DFT results

Crystal  Symmetry  System  Method  Remark  Result  experimental value
Cl4 In2 Nb1 P4 Ta1  -  2D sheet  PBE  -  formation energy -0.49 eV/atom  -
trigonal Mo1 N2 W1  P-3m1, No. 164  +1.5% shear strain between [1-100] and [0001]  PBE  -  calculated band gap 0.00 eV  -
orthorhombic Ba3 O9 Ti2 Zr1  Cmm2, No. 35  at 10 GPa  PBEsol  -  volume 12.7 Å³/atom  -
Hf2Ag  I4/mmm  -  MACE-MPA-0 (machine-learned potential)  -  formation energy -0.12 eV/atom  -
monoclinic Br3 Cl3 Cs2 Ge2  Cm, No. 8  -  LDA  doubtful: the gap is so narrow that the bands may be inverted  electron effective mass 0.07 m_e  -
orthorhombic Au1 Ga1 Se1 Te1  I212121, No. 24  -  r2SCAN  -  volume 27.4 Å³/atom  -
orthorhombic Au1 Co1 Sn8  C222, No. 21  -3% uniaxial strain along [100]  r2SCAN  -  calculated band gap 0.00 eV  -
monoclinic Ge1 N8 Si5  Pm, No. 6  +2% biaxial strain in the (001) plane, other dimensions held  mBJ  -  calculated smallest direct gap 5.203 eV  -
hexagonal Ga3 Hf3 Ti2  P63/mcm, No. 193  +1.6% biaxial strain in the (0001) plane  BLYP  -  largest spin moment on one atom 0.000 μB  -
orthorhombic Co1 Fe1  Imma, No. 74  -  PBEsol  -  magnetic moment 2.16 μB/atom  Co1 Fe1 (CsCl type (B2), Pm-3m): saturation moment per atom = 2.35 μB (atomically ordered)
hexagonal Cu4 Ga2 O7  P63/mmc, No. 194  -  PBEsol  -  lattice constant a 3.146 Å; lattice constant c 32.99 Å; density 5.940 g/cm³; mean distance to the nearest neighbour 1.927 Å  -
In2TeS  R-3m  -  PBE  -  lattice constant a 4.249 Å; lattice constant c 20.66 Å; density 6.002 g/cm³; mean distance to the nearest neighbour 2.950 Å; shortest distance from Te to its first shell of neighbours 3.103 Å; longest distance from Te to its first shell of neighbours 3.103 Å  -